* Ca5In2 (C2/c, monoclinic): r2SCAN-L density of states within about 0.4 eV of the Fermi energy 0.643 states/eV per atom